{"compound": "Zn4SeS3", "space_group": "P-43m", "system": "Si on S's site, an ordered alloy", "method": "DFT-r2SCAN", "Bader charge of the Si atom in charge state +4 [e]": 1.19, "Bader charge of the Si atom in charge state +2 [e]": 0.59, "Bader charge of the Si atom in charge state 0 [e]": -0.24, "Bader charge of the Si atom in charge state -1 [e]": -0.29, "Bader charge of the Si atom in charge state -2 [e]": -0.24}
{"compound": "interstitial hydrogen close to the interface between SiO₂ and GaN(11̄00)", "system": "3.5 Å into the amorphous SiO2 from interface 2, bonded to 1 O at charge +1, bonded to 1 Si at charge -1, Fermi level at the VBM of GaN, against H2 molecules", "method": "DFT-r2SCAN", "remark": "one site in one model; its depth differs with its charge; not checked against measurements", "defect formation energy in charge state +1 [eV]": -1.60}
{"compound": "F-43m GaSb with [Ge_Ga] = 1.1×10²¹ cm⁻³ (6.25% of Ga sites)", "system": "periodic array of neutral dopants, at the undoped r2SCAN+rVV10 lattice, no spin-orbit coupling", "method": "LAK on r²SCAN geometries", "remark": "the same calculation in HSE06 missed its lab check", "Burstein–Moss shift ΔE_BM (undoped host, rigid bands, same electron concentration) [eV]": 0.619, "optical effective mass for the same electron doping modeled by a rigid Fermi-level shift in the undoped host [m₀]": 0.212, "unscreened ħω_p (undoped host, rigid bands, same electron concentration) [eV]": 2.68}
{"compound": "a-In-Zn-O (cation ratio In:Zn = 1:1)", "system": "H atom (neighbours In at 1.76 Å (which has 4 O), In at 2.44 Å (5 O); nearest O at 2.39 and 2.53 Å) at an O vacancy with one H 4.2 Å away (charge +1; as H on metal; the missing O was bonded to 3 In and 1 Zn; the metals nearest to the vacant site are In at 2.0 Å, In at 2.3 Å, In at 2.5 Å, Zn at 2.6 Å and Zn at 2.6 Å)", "method": "LAK on r²SCAN geometries", "remark": "such values missed their lab check, which had only other elements; a learned potential made the glass", "quadrupolar coupling C_Q(²H) [MHz]": 0.061, "EFG asymmetry parameter η": 0.06}
{"compound": "theta-alumina", "system": "Ca diffusing interstitially, path: the lowest for long-range travel along one line, charge +2", "method": "DFT-r2SCAN", "remark": "not checked against measurements", "lowest principal component of the activation elastic dipole tensor, transition state minus the orientation average of the ground state (positive if the crystal expands) [eV]": -12.5, "ΔP_2 (ΔP_1 ≤ ΔP_2 ≤ ΔP_3), principal values of the saddle-point elastic dipole minus the orientation-averaged ground-state dipole, positive = expansive [eV]": 1.1, "maximum eigenvalue of the elastic dipole difference P_saddle − ⟨P_gs⟩, with ⟨ ⟩ the average over orientations (positive = expansive) [eV]": 19.8}
{"compound": "palladium silicide (Pd₂Si)", "space_group": "P6̄2m", "system": "Fe2P-type structure, in tension along [10-10], other stresses relaxed", "method": "DFT-r2SCAN", "remark": "past the first instability in r2SCAN", "Cauchy stress at 35% tensile strain [GPa]": 12.6, "Cauchy stress at 37.5% tensile strain [GPa]": 13.0, "Cauchy stress at 40% tensile strain [GPa]": 13.4, "Cauchy stress at 42.5% tensile strain [GPa]": 13.8, "Cauchy stress at 45% tensile strain [GPa]": 14.3, "Cauchy stress at 47.5% tensile strain [GPa]": 14.8}
{"compound": "unpassivated In₀.₅Ga₀.₅As(110) surface", "system": "etch step HCl(g) → Cl (on 1 In) + H (on 1 As) (HCl splitting its H-Cl bond, starting over In and As), 1.46 nm² cell", "method": "r²SCAN+rVV10", "remark": "the alloy is an ordered stand-in", "change in zero-point energy upon adsorption, before reaction [eV]": 0.02, "vibrational zero-point correction to the product energy with respect to the infinitely separated reactants [eV]": 0.05}
{"compound": "α-cristobalite SiO2(101) with 4.9 single silanols per nm²", "system": "reaction Sn-O-H* + ZnEt2 → Sn-O-ZnEt* + C2H6 (next cycle's ligand exchange; following O-H* + SnCl4 → O-SnCl3* + HCl and then O-SnCl3* + H2O → O-SnCl2(OH)* + HCl and then O-SnCl2(OH)* + H2O → O-SnCl(OH)2* + HCl and then O-SnCl(OH)2* + H2O → O-Sn(OH)3* + HCl; the grafted Sn is bonded to one O and one OH of the surface), 1.63 nm² cell", "method": "transition-state theory on r²SCAN+rVV10", "remark": "this method missed its lab check on barriers; the starting surface has a lower form", "log10 k for the surface reaction of the adsorbed reactant (k in s⁻¹, 300 °C)": 7.9, "log10 k for the surface reaction of the adsorbed reactant (k in s⁻¹, 400 °C)": 8.6}
{"compound": "a-In-Zn-O (cation ratio In:Zn = 2:1)", "system": "H atom (of a hydroxyl; nearest O at 0.995 and 1.68 Å; its O has In at 2.28 Å (which has 6 O), In at 2.36 Å (6 O), In at 2.53 Å (4 O)) at interstitial H (charge -1; as a hydroxyl; nearest metals In at 2.4 Å, In at 2.7 Å, In at 2.7 Å, In at 2.8 Å and Zn at 2.8 Å)", "method": "HSE06 on r²SCAN geometries", "remark": "such values missed their lab check, which had only other elements; a learned potential made the glass; the structure isn't a minimum in HSE06; it may ionize in a larger cell; metals trap two of the electrons, and in HSE06 such forms are almost never as stable as charge +1", "quadrupolar coupling C_Q(²H) [MHz]": 0.205, "EFG asymmetry parameter η": 0.07}
{"compound": "gas-phase abstraction Mo((CH3)3CN)2(N(CH3)2)2 + CH3 → Mo((CH3)3CN)2(CH3NCH2)(N(CH3)2) + CH4", "method": "r²SCAN-D4//ωB97X-D3(BJ)", "remark": "the same calculation in ωB97M-V missed its lab check on activation energies", "enthalpy of activation at 298 K (doublet pathway, from separated reactants) [kJ/mol]": 13.1}
{"compound": "wurtzite aluminum nitride", "system": "nearest-neighbor Mg(Al)–Zn(Al) pair, charge -1, spin 1/2, about Cs symmetry, nucleus: Al with 4 N at 1.86 to 1.90 Å, 1.86 Å from the atom with the most spin, mean of 2 alike", "method": "r²SCAN on HSE06 geometries", "remark": "the isotropic part lacks core polarization", "a_iso(²⁷Al) [MHz]": -23.0, "²⁷Al anisotropic hyperfine constant b (A∥ = a + 2b) [MHz]": 0.47}
{"compound": "in-plane Zr diffusion in the Σ5 (310)/[001] symmetric tilt GB of BCC Mo", "method": "RPBE", "remark": "the same calculation in r2SCAN missed its lab check", "migration energy of the substitutional zirconium–molybdenum vacancy complex along [001] [eV]": 2.40, "migration energy of the substitutional zirconium–molybdenum vacancy complex along [13̄0] [eV]": 2.54}
{"compound": "the reaction IrCp(CO)2* → Ir(cyclo[CCHCHCHCH])(CO)2* + H* on Si-terminated IrSi(011) (axes b < a < c)", "method": "harmonic transition-state theory on rev-vdW-DF2", "remark": "this method missed its lab check on barriers; an adsorbate's ring lies on the surface, and has nearly left its metal", "log10 of the reverse rate constant in s⁻¹ at 300 °C, per site at unit coverages": 1.3}
{"compound": "gaseous RuBr2(CO)3", "system": "name: dibromotricarbonylruthenium", "method": "binary-encounter-Bethe (BEB) theory on G0W0 levels//ωB97X-D3(BJ)", "remark": "not checked against measurements", "Maxwellian electron-impact ionization rate coefficient at T_e = 2 eV [m³/s]": 8.8e-16, "Maxwellian electron-impact ionization rate coefficient at T_e = 3 eV [m³/s]": 6.3e-15, "Maxwellian electron-impact ionization rate coefficient at T_e = 5 eV [m³/s]": 3.6e-14, "Maxwellian electron-impact ionization rate coefficient at T_e = 10 eV [m³/s]": 1.7e-13}
{"compound": "bare (010) facet of the β polymorph of Ga₂O₃", "system": "ordered monolayer of the sulfonic acid C4H10O3S (R-SO3H → RSO3* + H*, R = butyl, H* on a surface anion), 1.46 molecules per nm², 1 per cell", "method": "BEEF-vdW on rev-vdW-DF2 geometries", "remark": "not checked against measurements; the uncoated surface has a lower, rebuilt form", "reaction energy per molecule relative to the uncoated surface and gas-phase molecules (negative = favorable) [eV]": -3.25}
{"compound": "pre-reaction complex of the gas-phase protolysis InCl₂I + HI → InClI₂ + HCl", "system": "singlet", "method": "ωB97X-D3(BJ)", "hydrogen–chlorine distance for the bond that the reaction forms [Å]": 3.10, "Mayer bond order of the new H–Cl bond made by the reaction": 0.00}
{"compound": "(111)-oriented CoSi₂ with a bare surface ending in the atomic planes Si, Co, Si", "system": "surface Si atom (bonded to 3 Co and 2 Si, and to I and Hf of the adsorbate; level with the adsorbate-free surface's top heavy atom; one of 2 alike) beside reacted HfI4 (split into HfI3 (on Co and Si) and I (on Co and Si)), coverage 0.91 per nm²", "method": "r²SCAN+rVV10", "remark": "other products may be lower", "shortest Si–Co bond [Å]": 2.23, "largest bond length d(Si–Co) [Å]": 2.27, "shortest Si–Si bond length [Å]": 2.55, "maximum bond distance r_max(Si–Si) [Å]": 2.56, "bond length between surface Si and adsorbate I [Å]": 2.74, "bond length between surface Si and adsorbate Hf [Å]": 2.76}
{"compound": "periclase (magnesium oxide)", "system": "nearest-neighbor Ga(Mg)–V(Mg) pair, charge +2, spin 3/2, about C2v symmetry, nucleus: O with 6 Mg at 2.08 to 2.14 Å, 2.95 Å from the atom with the most spin, mean of 4 alike", "method": "DFT-HSE06", "isotropic ¹⁷O hyperfine constant A_iso [MHz]": -0.41, "¹⁷O anisotropic HFCC A_aniso (A∥ = A_iso + 2A_aniso) [MHz]": -1.40, "¹⁷O C_Q [MHz]": -0.53, "EFG asymmetry parameter η": 0.66, "Voronoi spin population of the atom [electrons]": 0.022, "integrated p spin density inside the atomic PAW sphere [electrons]": 0.020}
{"compound": "the gas-phase protolysis IrCl(CO)3 + CH3CH(CH3)OH → Ir(CH3CH(CH3)O)(CO)3 + HCl", "method": "collision-limit rate theory on ωB97M-V//ωB97X-D3(BJ)", "remark": "this method missed its lab check on rates; no saddle was found, and the real rate may be far lower", "log10 k_∞ at 100 °C (upper limit, k_∞ in cm³ molecule⁻¹ s⁻¹)": -23.3, "log10 k_∞ at 200 °C (upper limit, k_∞ in cm³ molecule⁻¹ s⁻¹)": -20.7, "log10 k_∞ at 300 °C (upper limit, k_∞ in cm³ molecule⁻¹ s⁻¹)": -19.0, "log10 k_∞ at 400 °C (upper limit, k_∞ in cm³ molecule⁻¹ s⁻¹)": -17.8}
{"compound": "reaction Rh(MeCp)(chd)(g) + 33/4 CH3OH(g) → Rh(s) + 33/4 CO(g) + 12 CH4(g)", "system": "chd: 1,3-cyclohexadiene", "method": "optB88-vdW//rev-vdW-DF2", "remark": "this method missed its lab check, putting depositions too far uphill", "ΔE_elec of reaction [eV]": -0.88, "free energy of reaction, ΔG_r, at 200 °C and a partial pressure of 1 bar for each gas [eV]": -9.44, "free energy of reaction, ΔG_r, at 300 °C and a partial pressure of 1 bar for each gas [eV]": -10.97, "free energy of reaction, ΔG_r, at 400 °C and a partial pressure of 1 bar for each gas [eV]": -12.48}
{"compound": "the reaction SiI3* → SiI2* + I* on Si-terminated HfSi(210) (axes b < c < a)", "method": "harmonic transition-state theory on r²SCAN+rVV10//rev-vdW-DF2", "remark": "the same calculation in rev-vdW-DF2 missed its lab check on barriers; further bonds break past the saddle", "log10 of the reverse rate constant in s⁻¹ at 300 °C, per site at unit coverages": 7.7}
{"compound": "reaction WOCl₄* + Si* → WOCl₃* + SiCl* on Si-terminated tetragonal WSi₂(112) precovered with 14.5 Si per nm²", "system": "1.24 nm² cell", "method": "harmonic transition-state theory on RPBE//rev-vdW-DF2", "remark": "the surface itself rearranges; the layer rearranges into a lower form than its reference; the search may have missed a lower arrangement of the layer; only an estimate, as no saddle converged", "common logarithm of the rate constant of the forward reaction in s⁻¹ per site, at 200 °C and unit coverages": 6.3, "common logarithm of the rate constant of the forward reaction in s⁻¹ per site, at 300 °C and unit coverages": 7.6, "common logarithm of the rate constant of the forward reaction in s⁻¹ per site, at 400 °C and unit coverages": 8.5, "log10 of the reverse rate constant in s⁻¹ at 300 °C, per site at unit coverages": -4.9}
{"compound": "excess Re atom in non-crystalline Cu₅₀Ta₅₀", "system": "relaxed from the largest voids, mean over sites", "method": "RPBE on r²SCAN geometries", "remark": "not checked against measurements; a learned potential made the glass; other atoms move most in some hops", "dissolution energy at the saddle point of the lowest-barrier hop, relative to bulk Re [eV]": 1.87}
{"compound": "H transfer from adsorbed Hacac to the Ir(100) surface to form adsorbed acetylacetonate", "system": "Hacac: acetylacetone (enol), acac: acetylacetonate", "method": "RPBE//rev-vdW-DF2", "remark": "not checked against measurements", "reaction energy E_rxn, non-interacting separate adsorbates [eV]": -0.16}
{"compound": "Si0.5Ge0.5(100)-(2×1), with one H on each dimer atom", "system": "etch step (*Ge)2(*SiH)Ge• + HCl(g) → (*Ge)2(*SiH)GeCl + H(g) (the dangling bond taking Cl from HCl), 1.22 nm² cell", "method": "HSE06-D3(BJ)//r²SCAN+rVV10", "remark": "its k-points omit Γ, so the gap may be too wide; one random arrangement of the alloy", "computed HOMO–LUMO gap of the thin slab before the step, including surface states [eV]": 1.24, "position of the slab's highest filled level prior to reaction, with the vacuum level set to zero [eV]": -5.15, "vacuum-aligned LUMO level of the starting slab [eV]": -3.92, "computed band gap of the thin slab at the transition state, including surface states [eV]": 1.98, "computed thin-slab band gap including surface states after the reaction step and removal of any gaseous product [eV]": 2.05, "position of the slab's highest occupied electronic level after the step and loss of any gaseous product (vacuum level set to zero) [eV]": -5.60}
{"compound": "diamond cubic Si", "space_group": "Fd-3m", "system": "Ga on Si's site next to S on Si's site, net spin 0 μB at charge +1 and 1 μB at charge 0", "method": "DFT-r2SCAN", "remark": "from an extrapolated curve; such barriers missed their lab check, and real ones can be far lower", "electron capture barrier E_b (classical, CCD, initial charge state q = +1) [eV]": 0.12}
{"compound": "reactant complex of the gas-phase ligand exchange PtH2(MeCp)(CH3) + AlH3 → PtH3(MeCp) + AlH2(CH3)", "system": "singlet", "method": "r²SCAN-D4//ωB97X-D3(BJ)", "remark": "not checked against measurements", "ΔH_298 with respect to the isolated reactants [kJ/mol]": -62.8}
{"compound": "scandium trialuminide (Al₃Sc)", "space_group": "Pm3̄m", "system": "Sb dissolved, rich limits set by the pure elements or spontaneous vacancies, ignoring other compounds", "method": "DFT-r2SCAN", "remark": "this method missed its lab check", "activation energy for Al-vacancy-mediated diffusion at equilibrium under Al-rich conditions, referenced to the most stable site [eV]": 2.23, "equilibrium activation energy Q for diffusion via Al vacancies in the Sc-rich limit, measured from its lowest-energy site [eV]": 1.58}
{"compound": "an O vacancy with added 2 H near the interface of monoclinic HfO2(001) on amorphous SiO2", "system": "5.9 Å into the monoclinic HfO2 from interface 1", "method": "DFT-r2SCAN", "remark": "one site in one model; the passivant doesn't stay bonded at the defect; not checked against measurements", "binding energy (positive if bound) relative to 2 free H atoms (Fermi level at the VBM of monoclinic HfO2) [eV]": 8.06}
{"compound": "amorphous Ga-Zn oxide (Ga:Zn = 1:5)", "system": "Zn atom (with a share of the trapped electrons; neighbours O at 1.99, 2.02 and 2.31 Å; nearest metal Zn at 2.42 Å; 3.27 Å from the defect) at interstitial H (charge -1; as a hydroxyl; nearest metals Zn at 2.5 Å, Zn at 2.5 Å, Zn at 3.3 Å, Zn at 3.4 Å and Zn at 3.6 Å)", "method": "r²SCAN ΔSCF", "remark": "not checked against measurements; a learned potential made the glass; it may ionize in a larger cell; metals trap two of the electrons, and in HSE06 such forms are almost never as stable as charge +1; without the cell's charged background, about 0.2 eV higher per unit of positive charge", "Zn 2p binding energy relative to the average for zinc in the defect-free film [eV]": -0.25}
{"compound": "Ru thermal ALD on Ru(0001) with Ru(cymene)(chd) as precursor and N₂H₄ as co-reactant", "system": "doses: 10 Pa for 2 s then 100 Pa for 10 s, with 5 s purges, chd: 1,3-cyclohexadiene, cymene: p-cymene", "method": "a mean-field microkinetic model on r²SCAN+rVV10//rev-vdW-DF2 (worse than guessing on published processes)", "remark": "this model missed its lab check; the model has no sink for the precursor's carbon, so any that stays limits growth; no growth of Ru, with solid C favoured; that may be false, as this functional puts deposition too far uphill; the cycles swing, perhaps falsely, and their mean is taken", "net growth per cycle (GPC) of Ru at 400 °C [atoms/nm²]": 0.034}
{"compound": "a-GeSe", "system": "reaction Ge-Ge + HCl → Ge-Cl + H-Ge of one molecule with one Ge-Ge bond, at one 2.59 Å bond picked for a low product, with the attacked Ge bonded to 2 Se and 1 Ge, and the leaving Ge to 3 Se and 1 Ge at angles of 107°, 116° and 122° to the bond", "method": "PBE0-D3(BJ) on r²SCAN+rVV10 geometries", "remark": "a learned potential made the glass", "computed band gap at Γ of the host cell before the molecule is added [eV]": 1.97}